Simulation summary

* Cu2CdSnS4 (space group Pmn2_1), Zn at the Cd position, 1 out of 4: HSE06 hybrid DFT substitution energy -0.29 eV
* HfSn3S8 (space group Pm), Sb substituting for Sn (site 2 of 3), 1 in 6: MACE-MPA-0+D3(BJ) (machine-learned potential) substitution energy 0.72 eV